{"formula": "orthorhombic K2NiP2", "sg": "Cmcm", "xc": "r²SCAN+rVV10", "mass density [g/cm³]": 2.77, "signed distance to the hull of all other phases (positive above) [meV per atom]": -32, "cohesive energy Ec [eV per atom]": 3.35}
{"formula": "YTaOs2", "sg": "Fm-3m", "xc": "PBE", "ΔEf [eV per atom]": -0.2}
{"formula": "orthorhombic Ca3TlAs", "sg": "Cmcm", "xc": "r2SCAN", "volume per atom [Å³ per atom]": 32}
{"formula": "triclinic Ba4Sr2Bi2O11", "sg": "P1", "xc": "r2SCAN", "ΔEf [eV per atom]": -2.3}
{"formula": "Cs2KYCl6", "sg": "Fm-3m", "xc": "r²SCAN0", "theoretical minimum direct band gap [eV]": 7.64, "mass density [g/cm³]": 2.89, "signed distance to the hull of all other phases (positive above) [meV per atom]": 9}
{"formula": "orthorhombic Ta4O7Cl5", "sg": "Pmmm", "case": "start: HSE06", "xc": "GW (G0W0@HSE06)", "theoretical bandgap [eV]": 2.9}
{"formula": "tetragonal Ag2AcBS4", "sg": "I-42m", "xc": "r2SCAN", "theoretical hydrostatic band-gap deformation potential (∂Eg/∂ ln V) [eV]": 2.22, "bandgap shift per unit pressure [meV per GPa]": -29.6, "theoretical volume deformation potential of the minimum direct band gap [eV]": 2.22}
{"formula": "LiHgInPb", "sg": "P2/m", "case": "no spin", "xc": "r2SCAN", "ΔEf [eV per atom]": -0.1}
{"formula": "cubic Sb2O5 (diantimony pentoxide)", "sg": "F-43m", "xc": "r2SCAN", "mass density [g/cm³]": 4.69, "signed distance to the hull of all other phases (positive above) [meV per atom]": 335, "cohesive energy Ec [eV per atom]": 3.84, "measured": "Sb2O5 (C2/c): density 6.7 g/cm³, cohesive energy 4.2 eV per atom"}
{"formula": "triclinic Cu3Ti3I14", "sg": "P1", "xc": "r²SCAN+rVV10", "remark": "the magnetic order is undecided", "max. atomic moment [μ_B]": 0.91, "magnetic polarization J [T]": 0.02, "FM stabilisation energy against the most favourable competing order [meV per magnetic atom]": 0.0}
{"formula": "HfTa4C5", "sg": "C2/m", "xc": "r2SCAN", "ΔEf [eV per atom]": -0.8}
{"formula": "cubic Os3Sn7", "sg": "Im-3m", "xc": "PBE", "volume per atom [Å³ per atom]": 21}